First-principles data

Compound & Space group & System & Theory & Result \\
\hline
rhombohedral SnPbNa$_2$Cl$_6$ & R3 & - & r2SCANh & calculated smallest direct gap 4.403 eV \\
wolframite-type indium vanadate & - & - & TPSSh & calculated smallest direct gap 2.583 eV \\
triclinic Bi$_2$Ca$_2$O$_7$ & P$\bar{1}$ & - & HSE06 hybrid DFT & calculated smallest direct gap 2.400 eV \\
half-Heusler ZrNiGe & F-43m & - & HSE06 hybrid DFT & calculated smallest direct gap 1.433 eV; hole effective mass (harmonic mean over directions) 0.486 m_0; arithmetic mean of the Voigt and Reuss shear moduli 90.80 GPa; VRH-averaged elastic modulus E 227.3 GPa; elastic stiffness constant C$_{11}$ 270.5 GPa; elastic stiffness constant C$_{12}$ 93.51 GPa \\
orthorhombic AuCsS & Cmcm & - & HSE06 hybrid DFT & calculated smallest direct gap 2.999 eV \\
PbCd2S3 & Imm2 & +1.5% uniaxial strain along [001] & HSE06 hybrid DFT & calculated smallest direct gap 2.660 eV \\
CaInBr3 & Cmcm & - & evGW0@PBEsol & calculated smallest direct gap 4.948 eV \\
trigonal Fr$_6$Te$_2$SeS & P3 & - & DFT (PBEsol) & calculated smallest direct gap 1.528 eV \\
Mg3ZnO4 & C2/m & -0.75% biaxial strain in the (100) plane & AM05 & calculated smallest direct gap 3.819 eV \\
monoclinic Sr$_6$S$_5$Se & C2/m & - & HISS+SOC & calculated smallest direct gap 4.115 eV \\
rhombohedral Ga$_2$Al$_3$As$_5$ & R3m & - & Hartree-Fock & calculated smallest direct gap 7.856 eV \\
cubic BTaO$_4$ & F$\bar{4}$3m & - & SCAN & calculated smallest direct gap 5.328 eV \\